cyclo[C(CH2CH3)CH2CH2CH2CH] adsorbed on Ni/Si-terminated NiSi(010) (axes b < a < c) | rev-vdW-DF2 | nearest surface Si distance from adsorbate C 1.94 angstrom | r_max(C–C), adsorbate-internal bonds 1.56 angstrom
CH3CCH2 on Si-terminated C54-TiSi2(111) | rev-vdW-DF2 | nearest surface Si distance from adsorbate C 1.83 angstrom | nearest surface Ti distance from adsorbate C 2.26 angstrom | length of the longest C-H bond within the adsorbed species 1.11 angstrom | r_max(C–C), adsorbate-internal bonds 1.51 angstrom
adsorbed CH on Si-terminated CoSi2(111) carrying 8.1 pre-adsorbed O per nm², periodic surface cell of 1.12 square nanometres | rev-vdW-DF2 (remark: the surface itself rearranges; the layer rearranges into a lower form than its reference; an adsorbed state may be short-lived; the layer has a lower arrangement that the search missed; the search may have missed a lower arrangement of the layer; may include a further rebuilding of the surface) | nearest surface Si distance from adsorbate C 1.84 angstrom | nearest surface Co distance from adsorbate C 2.00 angstrom | internal C-H bond length of the adsorbate 1.10 angstrom